Calculated properties

- trigonal AlCdRbBr6 (space group P312): PBEsol (remark: doubtful) harmonic average of the effective mass of holes over crystal directions 1.976 m_0
- rhombohedral CaSrNCl (space group R-3m): LDA (remark: doubtful) harmonic average of the effective mass of holes over crystal directions 2.139 m_0
- Mg5SSeTe3 (space group R3m): r2SCAN harmonic average of the effective mass of holes over crystal directions 0.535 m_0
- LiAgAl2Se3Te (space group P1): PBEsol (remark: doubtful) harmonic average of the effective mass of holes over crystal directions 0.458 m_0
- tetragonal CaCs2I2Cl2 (space group I4/mmm): vdW-DF3-opt2 harmonic average of the effective mass of holes over crystal directions 1.160 m_0, Hill shear modulus 5.59 GPa, isotropic Young's modulus in the Voigt–Reuss–Hill (VRH) scheme 14.93 GPa, stiffness matrix element C11 31.92 GPa, stiffness matrix element C12 1.02 GPa, stiffness matrix element C13 9.01 GPa
- orthorhombic ZnMg4S4Te (space group Imm2): r2SCAN (remark: doubtful) harmonic average of the effective mass of holes over crystal directions 0.600 m_0
- RbYSSe (space group R3m): LDA harmonic average of the effective mass of holes over crystal directions 0.460 m_0
- cubic RuCa2H6 (space group Fm-3m): LDA (remark: doubtful) harmonic average of the effective mass of holes over crystal directions 8.824 m_0
- hexagonal ZrNa2F6 (space group P-62m): PBEsol (remark: doubtful) harmonic average of the effective mass of holes over crystal directions 5.302 m_0
- monoclinic Ga3PAsSb (space group Cm): LDA (remark: doubtful: the gap is so narrow that the bands may be inverted) harmonic average of the effective mass of holes over crystal directions 0.052 m_0
- tetragonal Cs2Ca2SbBi (space group P4mm): rev-vdW-DF2 (remark: doubtful) harmonic average of the effective mass of holes over crystal directions 2.347 m_0
- monoclinic Pt2ZrHfS6Se2 (space group Cm): r2SCAN+D3(BJ) (remark: doubtful) harmonic average of the effective mass of holes over crystal directions 1.157 m_0